Calculated properties

MoTa₃W₂ (space group No. 156); GGA-PBEsol; resistivity ρ at 300 K 7 μΩ-cm
VP4 (space group C2/m); r²SCAN; resistivity ρ at 300 K 16 μΩ-cm
SiTiZr (space group No. 69); GGA-PBEsol; resistivity ρ at 300 K 29 μΩ-cm
CdCuSr₂ (space group No. 160); r²SCAN; resistivity ρ at 300 K 17 μΩ-cm